Calculated properties

ωB97M-V//ωB97X-D3(BJ) predicts that the gas-phase dissociation Ta(NEt)Br3⁺ → Ta(NEt)Br2 + Br⁺ (remark: not checked against measurements) has a ΔE of dissociation at 0 K of 6.74 eV.
r²SCAN + Boltzmann transport with a constant mean free path predicts that LiSr2Ge3 (Fddd) (r2SCAN structure, axes a < b < c) (remark: this method missed its lab check; its Fermi surface is small, so slight doping could change this greatly; the bands' parts of the mean Hall coefficient nearly cancel, so unequal scattering could change even its sign; so anisotropic that a polycrystal's value can lie far from the mean) has an apparent carrier concentration from the magnitude of the mean Hall coefficient at 295 K of 0.309 ×10²² cm⁻³ and a Hall mobility at 295 K divided by the mean free path in nm of 1.19 cm²/(V s).
r²SCAN molecular dynamics predicts that the recoil ejection of SiF from the surface of surface obtained by adding 3.4 HF units per nm² to clean Si(100) with p(2×2) dimer buckling (single trajectory, recoil energy 8.667 eV, whole SiF group kicked along the outward surface normal, 3 Si–Si bonds to the surface, group's Si atom 1.51 Å below the topmost atom, 1.18 nm² cell, 0 K) has a magnetisation integrated within the SiF group's atomic spheres at t = 100.3 fs of 0.00 Bohr magnetons, a magnetisation integrated within the SiF group's atomic spheres at t = 127.3 fs of 0.21 Bohr magnetons and a magnetisation integrated within the SiF group's atomic spheres at t = 158.8 fs of 0.27 Bohr magnetons.
DFT-r2SCAN predicts that C on B's site in h-BN (P63/mmc) (at the measured lattice, charge +1, D3h symmetry, atom: the defect's C, with 3 N as neighbours) has a largest eigenvalue of the on-site force-constant matrix (all other atoms held fixed) of 63.8 eV/Å², a second-largest eigenvalue of the single-atom Hessian (all other atoms frozen) of 63.4 eV/Å² and a self-force constant along the softest principal axis with the rest of the lattice frozen of 20.9 eV/Å².
rev-vdW-DF2//r²SCAN+rVV10 predicts that the etch step *WCl4 + *Cl → WCl5(g) (the W is an adatom, and takes Cl from the terrace) on Cl-covered W(110) (0.9 Cl atoms per nm² on the terrace) (in-plane supercell area: 1.13 nm2) (remark: not checked against measurements; its electronic state is in doubt; the open-shell product is less sure) has a desorption energy of the gaseous product from its lowest adsorbed form found of 5.65 eV.
transition-state theory on optB88-vdW//r²SCAN+rVV10 (no better than guessing on published processes) gives the initial uptake of bis(cyclopentadienyl)ruthenium after the inhibitor acetylacetone (enol) (100 Pa; a layer with a one-molecule gap in each cell wherever it stays) on bare Ru(0001) versus amorphous SiO2 with 4.1 OH per nm² (precursor at 10 Pa) (remark: r2SCAN+rVV10 missed its lab check on sticking probabilities; first steps on ideal surfaces, not a film's selectivity; one patch of a glass that a learned potential made; the slab has a lower form; this approach missed its lab check on selectivity; uptake on Ru(0001) may be too high) a decadic logarithm of the uptake rate ratio r(Ru(0001))/r(SiO₂) at 150 °C of 14.4, a decadic logarithm of the uptake rate ratio r(Ru(0001))/r(SiO₂) at 250 °C of 11.3 and a decadic logarithm of the uptake rate ratio r(Ru(0001))/r(SiO₂) at 350 °C of 8.9.
r²SCAN+rVV10 gives an unsupported 6-cation-layer slab model of the rutile (P42/mnm) SnO₂ (101) surface (both in-plane lattice parameters strained by +2%, bare faces) (remark: this method missed its lab check) a percent change in the distance between cation planes 1 and 2 with respect to the bulk (counting inward from each surface and averaging the two) of -1.9 %, a percent change in the distance between cation planes 2 and 3 with respect to the bulk (counting inward from each surface and averaging the two) of 0.5 % and a percent change in the distance between cation planes 3 and 4 with respect to the bulk (counting inward from each surface and averaging the two) of -0.2 %.
DFT (LDA) predicts that polar orthorhombic (Pca21) HfO2 with Lu on 3.12% of the cation sites and Nb on 3.12% of the cation sites (stress-free, one quasi-random Hf30LuNbO64 cell, uniform polarization reversal with oxygen crossing the cation planes, through Pbcm) (remark: the same calculation in r2SCAN+rVV10 missed its lab check; real films switch at far lower fields) has an ideal coercive field from the steepest point of the switching energy profile, forward of 21.7 MV/cm and an intrinsic E_c from the steepest slope of the path (backward) of 21.4 MV/cm.
transition-state theory on optB88-vdW//r²SCAN+rVV10 gives H2 adsorbed on a full inhibitor layer of 3-hexyne (bound by hexyne → C6H9* + ½ H2; 3.2 per nm²) on clean ruthenium (0001) surface (1.57 nm² periodic slab model) (remark: r2SCAN+rVV10 missed its lab check on layers' densities and losses) a log10 of the first-order rate constant for molecular desorption in s⁻¹ at 150 °C of 11.7, a log10 of the first-order rate constant for molecular desorption in s⁻¹ at 250 °C of 11.7, a log10 of the first-order rate constant for molecular desorption in s⁻¹ at 350 °C of 11.7 and a log10 of the first-order rate constant for molecular desorption in s⁻¹ at 450 °C of 11.7.
ωB97M-V//ωB97X-D3(BJ) predicts that the process GaCl₂(AsH₃)(g) + e⁻ → GaCl(AsH₃)(g) + Cl⁺(g) + 2e⁻ (remark: not checked against measurements) has a thermodynamic energy threshold E_thr at 0 K of 15.18 eV.
scalar-relativistic r²SCAN gives an isolated neutral P–Se atom pair (interaction energy as a fraction of the bare internuclear repulsion, lowest state identified) (remark: not checked against measurements) a φ(r = 1.1 Å) of 0.00881, a φ(r = 1.2 Å) of 0.00610, a φ(r = 1.3 Å) of 0.00397, a φ(r = 1.4 Å) of 0.00235, a φ(r = 1.5 Å) of 0.00115 and a φ(r = 1.6 Å) of 0.000290.
scalar-relativistic Hartree-Fock gives an isolated neutral H–Cu atom pair (collision treated classically, repulsive wall only, lowest state found, as a function of relative translational energy) (remark: not checked against measurements) a momentum-transport cross section for collisions at 100 eV of 0.712 Å², a momentum-transport cross section for collisions at 300 eV of 0.339 Å², a momentum-transport cross section for collisions at 1000 eV of 0.125 Å² and a momentum-transport cross section for collisions at 3000 eV of 0.0378 Å².
ωB97M-V//r²SCAN+rVV10 gives the reaction O-H* + Mo(NMe2)4 → O-Mo(NMe2)3* + HNMe2 (first ligand exchange) on α-cristobalite SiO2(101) with 4.9 single silanols per nm² (1.63 nm² cell) (remark: not checked against measurements) an adsorption energy before reaction (negative if bound) of -0.92 eV and a ΔE_rxn from the separated reactants to the separated products, at the most favourable site found of -1.08 eV.
LAK on r²SCAN geometries predicts that an O atom (bonded to 3 In; 3.58 Å from the defect) at an O vacancy holding one H (charge -1; as H on metal; the missing O was bonded to 1 In, 1 Ga and 1 Zn; nearest metals In at 2.2 Å, In at 2.6 Å, Ga at 3.3 Å, Zn at 3.6 Å and Ga at 3.8 Å) in amorphous multicomponent oxide with In, Ga and Zn cations in a mole ratio of 2:1:1 (remark: such values missed their lab check; a learned potential made the glass; it may ionize in a larger cell; metals trap two of the electrons, and in HSE06 such forms are almost never as stable as charge +1; includes a lasting rearrangement of the glass) has a ¹⁷O quadrupolar coupling constant C_Q of 5.58 MHz.
LAK on r²SCAN geometries predicts that an O atom (bonded to 3 In and 1 Zn; 3.88 Å from the defect) at an O vacancy holding one H (charge +1; as H on metal; the missing O was bonded to 4 In; nearest metals In at 1.9 Å, In at 2.3 Å, In at 2.3 Å, In at 2.4 Å and In at 3.8 Å) in amorphous multicomponent oxide with In, Ga and Zn cations in a mole ratio of 5:1:6 (remark: such values missed their lab check; a learned potential made the glass) has a ¹⁷O quadrupolar coupling constant C_Q of -0.53 MHz.
one-shot HSE06 on r²SCAN+rVV10 orbitals and geometries predicts that a freestanding (001)-oriented tetragonal ZrO₂ (P42/nmc) thin film with a thickness of 4 cation layers (indexed with a = 3.6 Å, b = 3.6 Å, c = 5.2 Å, coverage of 2 H₂O per 26 Å² on each surface) (remark: the same calculation in r2SCAN+rVV10 missed its lab check; the film left that phase as it relaxed, and what it became depends on the search) has a mean H₂O uptake energy per molecule, relative to the adsorbate-free film (negative if downhill) of -1.065 eV.